Simulation summary

r2SCAN meta-GGA gives Ca₆InAl₂ (space group Immm) a spontaneous magnetization of 0.030 T and a spin polarization at the Fermi level of 39 %.
r2SCAN meta-GGA gives Mn₃VS₆ (space group R3) a spontaneous magnetization of 0.92 T and a spin polarization at the Fermi level of 100 %.
r2SCAN meta-GGA gives V₁₅WFe₄ (space group P4/mmm) a spontaneous magnetization of 0.044 T and a spin polarization at the Fermi level of 20 %.
r2SCAN meta-GGA gives Ni₆AuZn₂ (space group C2/m) a spontaneous magnetization of 0.27 T and a spin polarization at the Fermi level of -57 %.
r2SCAN meta-GGA predicts that Ni₂IrZn (space group Pmm2) has a spontaneous magnetization of 0.052 T and a spin polarization at the Fermi level of -5 %.
r2SCAN+rVV10 gives K₃UV₂Se₆ (space group C2/m) a spontaneous magnetization of 0.27 T.
r2SCAN meta-GGA gives NbNi₁₄Al (space group P4/mmm) a spontaneous magnetization of 0.42 T and a spin polarization at the Fermi level of -76 %.
r2SCAN+U gives Ca₂Cr(PO₄)₂·2H₂O (space group P1̄) a spontaneous magnetization of 0.24 T.
r2SCAN meta-GGA gives MnNi14Ga (space group Amm2) a spontaneous magnetization of 0.86 T and a spin polarization at the Fermi level of -65 %.
r2SCAN meta-GGA gives AgZnCr4S8 (space group F-43m) a spontaneous magnetization of 0.50 T and a spin polarization at the Fermi level of 91 %.
r2SCAN+U predicts that MnAm2SbO7 (space group Imma) has a spontaneous magnetization of 1.32 T and a spin polarization at the Fermi level of 100 %.
r2SCAN meta-GGA predicts that CaLa₅In₃ (space group P6̄2m) has a spontaneous magnetization of 0.077 T and a spin polarization at the Fermi level of 45 %.